Computed values

cubic Sc2O3 in Ia-3, Mo on Sc's site, on the 8a site with 6 O neighbours at a mean 2.12 Å / r²SCAN (remark: the spin is unsure) / μ_Mo in the PAW sphere at defect charge state q = -2: 1.27 Bohr magnetons